DFT results

aqueous Ge(OH)₃-OGe(OH)₃ + HF + H₃O⁺ reaction (Ge–O cleavage, GeO₂ cluster model), associative mechanism, 3 additional explicit waters, preformed etchant complex at 1 mol/L; ωB97M-V/C-PCM//B3LYP-D4 (remark: this method missed its lab check); G(reactant complex) − G(separated reactants) at 25 °C 40.2 kJ/mol; ΔG_TS1 relative to the sum of the isolated reactants (Ge–F bond making, T = 25 °C) 52.1 kJ/mol; free energy of intermediate 1 (adduct) at 25 °C with respect to the separated reactants 35.8 kJ/mol; free energy of intermediate 2 (an adduct) with respect to the isolated reactants at 25 °C 14.1 kJ/mol; ΔG(separated reactants → Ge-O cleavage TS3) at 25 °C 25.9 kJ/mol; relative Gibbs energy of the post-reaction complex (25 °C, separated reactants as zero) 33.7 kJ/mol
Si(100)-2×1:H, with a single H on every dimer atom, HfCl4 adsorbed on a full inhibitor layer of butylphosphonic acid (bound by BuPO3H2 + H* → PC4H10O3* + H2; 5.1 per nm²), less one molecule per cell,, slab cell with a surface area of 1.18 nm²; transition-state theory on optB88-vdW//r²SCAN+rVV10 (remark: not checked against measurements; with estimated vibrations); activation energy for molecular desorption from the Arrhenius equation at 250 °C 1.06 eV; log10 k_des (k_des in s⁻¹) for desorption of the intact molecule at 150 °C 4.7; log10 k_des (k_des in s⁻¹) for desorption of the intact molecule at 250 °C 7.1; log10 k_des (k_des in s⁻¹) for desorption of the intact molecule at 350 °C 8.7
HfO₂-on-silicon system with (001) substrate orientation, O atom (bonded to 4 Hf at 2.05 to 2.27 Å; 2.6 Å from the defect's centre; 4.4 Å into the amorphous HfO2 from the interface) at an O vacancy (charge 0; 4.2 Å into the amorphous HfO2 from the interface) in a stack; hybrid DFT (HSE06) (remark: one small model of the interface); ground-state O partial charge from intrinsic atomic orbitals -0.74 e
a-In-Zn-O (cation ratio In:Zn = 1:2), In atom (bonded to 5 O; to 6 O without the defect; 2.56 Å from the defect) at an O vacancy (charge +2; the missing O was bonded to 2 In and 2 Zn; nearest metals In at 2.2 Å, Zn at 2.3 Å, Zn at 2.4 Å, In at 2.6 Å and Zn at 3.4 Å); DFT (r2SCAN) (remark: not checked against measurements; a learned potential made the glass; includes a lasting rearrangement of the glass; without the cell's charged background, about 0.2 eV higher per unit of positive charge; with the core hole its sign may differ); initial-state indium 1s core-electron binding energy minus its mean value in the film without defects 0.23 eV; initial-state In 1s core-level binding energy shift relative to the same atom in the defect-free structure 0.43 eV
monoclinic HfO₂, Rh_Hf defect, overall spin moment 1 μB when the defect charge is -2, 0 μB when it is -3, metastable arrangement when it is -3; hybrid DFT (HSE06); (2-/3-) triple acceptor level above the valence band 4.74 eV; (2-/3-) triple acceptor level below the conduction band 0.98 eV
Al₂O₃ (amorphous), reaction Al-O + H2S → Al-SH + H-O of one molecule with one Al-O bond, lowest obtained in a survey of bonds of the same type; r²SCAN on r²SCAN+rVV10 geometries (remark: barely checked against measurements; a learned potential made the glass; probably about 0.2 eV too low, to judge by coupled cluster on molecules; the search is unsure in glasses with a metal; the molecule may have easier ways to react; the attacked bond doesn't fully break; a higher saddle may lie on the way); saddle-point energy (isolated molecule + pristine glass taken as zero) 1.21 eV
+2 charge state of the peroxide created when holes self-trap in amorphous Ga₂O₃, on atoms within a few Å of an O site of the highest valence state, which started with Ga bonds of 1.80, 1.87 and 2.13 Å, for E_C − E_F = 0, perfect film taken as zero; hybrid DFT (HSE06) (remark: a learned potential made the glass; not checked against measurements, and a related check on crystals missed; one site in one model); formation energy in charge state +2 5.34 eV
anti-aligned van der Waals bilayer of SnSe₂ with an AbC bottom layer and a CbA top layer, under +4% biaxial strain, stacking listed bottom to top, anions in uppercase; HSE06-D3(BJ) on r²SCAN+rVV10 geometries (remark: not checked against measurements; sensitive to the layer spacing, which this method didn't relax); stacking energy with respect to AbC AcB 177.54 meV per unit cell
an isolated pair of neutral Zn and Tc atoms, lowest electronic state found, relative to the separate atoms; scalar-relativistic LDA (remark: not checked against measurements); interaction energy at a separation of 0.3 Å 8182.3 eV; interaction energy at a separation of 0.35 Å 5502.3 eV; interaction energy at a separation of 0.4 Å 3804.4 eV; interaction energy at a separation of 0.45 Å 2720.0 eV; interaction energy at a separation of 0.5 Å 2002.1 eV; interaction energy at a separation of 0.6 Å 1056.4 eV
A-La₂O₃, V_O defect, oxygen site having 6 lanthanum neighbours, mean distance 2.73 Å, excess of spin-up over spin-down worth 0 μB at charge +2 and 1 μB at charge +1, charge +2 relaxed to a metastable form; hybrid DFT (HSE06); (2+/+) double donor level above the valence band 3.07 eV; (2+/+) double donor level below the conduction band 2.17 eV
amorphous In-Ga oxide (In:Ga = 1:2), Ga atom (bonded to 4 O; 2.67 Å from the defect) at interstitial H (charge +1; as a hydroxyl; nearest metals Ga at 2.3 Å, In at 2.5 Å, Ga at 2.7 Å, Ga at 2.8 Å and In at 3.1 Å); DFT (r2SCAN) (remark: not checked against measurements; a learned potential made the glass; without the cell's charged background, about 0.2 eV higher per unit of positive charge; with the core hole its sign may differ); initial-state gallium 1s core-electron binding energy minus its mean value in the film without defects -0.21 eV; initial-state Ga 1s core-level binding energy shift relative to the same atom in the defect-free structure -0.06 eV
gas-phase dissociative electron attachment e⁻ + InMe2(CH2tBu) → InMe2 + CH2tBu⁻; ωB97M-V//ωB97X-D3(BJ) (remark: not checked against measurements); 0 K thermochemical threshold energy 2.53 eV